DFT results

At the r2SCAN+rVV10 level, the 189Os Mössbauer resonance in hexagonal Ca2IOs2 (#194) shows an eQV_zz(Os) of 6.18 mm/s, an electric field gradient Vzz at Os of 8.67 ×10²¹ V/m² and a quadrupole asymmetry parameter for osmium of 0.00.